{"formula": "Pt7Si4", "sg": "P-6m2", "xc": "WC", "formation energy [eV/atom]": -0.4}
{"formula": "orthorhombic TaNbSe5", "sg": "Pmm2", "xc": "MACE-MPA-0 (machine-learned potential)", "formation energy [eV/atom]": -0.4}
{"formula": "tetragonal Hf3ZrSe8", "sg": "P-4m2", "xc": "LAK", "remark": "doubtful: it includes the strain energy of another functional's geometry", "formation energy [eV/atom]": -1.1}
{"formula": "BiTaO4", "sg": "I41/amd", "xc": "MACE-MPA-0 (machine-learned potential)", "formation energy [eV/atom]": -2.3}
{"formula": "orthorhombic InAg3O2", "sg": "Pmma", "xc": "TPSS", "remark": "doubtful: it includes the strain energy of another functional's geometry", "formation energy [eV/atom]": -0.1}
{"formula": "tetragonal Pb2TiSnO6", "sg": "P4mm", "xc": "MACE-MPA-0 (machine-learned potential)", "formation energy [eV/atom]": -2.0}
{"formula": "cubic KLaZrRuO6", "sg": "F-43m", "xc": "vdW-DF-cx", "remark": "doubtful: it includes the strain energy of another functional's geometry", "formation energy [eV/atom]": -2.7}
{"formula": "InAl3O6", "sg": "Cm", "xc": "DFT-PBEsol", "formation energy [eV/atom]": -2.5}
{"formula": "trigonal Mo2PtCo", "sg": "P3m1", "xc": "MACE-MPA-0 (machine-learned potential)", "formation energy [eV/atom]": 0.1}
{"formula": "tetragonal MnFePtNi9", "sg": "P4mm", "xc": "DFT-r2SCAN", "remark": "doubtful: it includes the strain energy of another functional's geometry", "formation energy [eV/atom]": -0.1}
{"formula": "tetragonal Li3SbO4", "sg": "I4/mmm", "xc": "DFT-PBE", "formation energy [eV/atom]": -1.7}
{"formula": "MnCo7", "sg": "P4/mmm", "xc": "DFT-PBE", "remark": "doubtful: it includes the strain energy of another functional's geometry", "formation energy [eV/atom]": 0.1}
{"formula": "monoclinic Sn3Ge5", "sg": "Cm", "xc": "LAK", "formation energy [eV/atom]": 0.1}
{"formula": "cubic ZnTe", "sg": "F-43m", "xc": "DFT-PBE", "formation energy [eV/atom]": -0.5, "experimental value": "formation enthalpy = -120 kJ/mol, or -0.624 eV/atom (zincblende (B3), 298 K)"}
{"formula": "rhombohedral CuGaTe2", "sg": "R3m", "xc": "PET-MAD-S 1.6 (machine-learned potential)", "remark": "doubtful: it includes the strain energy of another functional's geometry", "formation energy [eV/atom]": 0.0, "experimental value": "CuGaTe2 (I-42d): formation enthalpy = -168.2 kJ/mol"}
{"formula": "Hf2TiN3", "sg": "P-3m1", "xc": "WC", "formation energy [eV/atom]": -2.2}